DFT results

We ran r²SCAN+rVV10 on C<sub>16</sub>H<sub>24</sub>CoN<sub>2</sub>O<sub>14</sub>S<sub>2</sub> (P-1) and found that its average net Bader charge per N atom is 0.29 e, its average net Bader charge per H atom is 0.37 e, its average net Bader charge per Co atom is 1.46 e, its average net Bader charge per C atom is 0.21 e, its average net Bader charge per O atom is -1.05 e and its average net Bader charge per S atom is 0.17 e.

We ran r²SCAN+rVV10 on PtCs<sub>2</sub>I<sub>4</sub>Br<sub>2</sub> (I4/mmm) and found that its average net Bader charge per Cs atom is 0.83 e, its average net Bader charge per Pt atom is 0.33 e, its average net Bader charge per I atom is -0.28 e and its average net Bader charge per Br atom is -0.43 e.